Calculated properties

When an N vacancy near the interface of SiO2 on Si3N4 (model 2) (2.2 Å into the amorphous Si3N4 from interface 2, at a site bonded to 3 Si) is calculated with HSE06 (remark: one site in one model; this method missed its lab check), the isotropic 29Si hyperfine parameter at the most spin-polarized atom in charge state +2 is -209.0 MHz.

When Si replacing C near the SiO2/4H-SiC interfaces on both polar faces (model 3) (3.0 Å into the 4H-SiC from interface 2, the C face, (000-1), of 4H-SiC against SiO2, at a site bonded to 4 Si) is calculated with HSE06 (remark: one site in one model; this method missed its lab check), the isotropic 29Si hyperfine parameter at the most spin-polarized atom in charge state +1 is -10.9 MHz.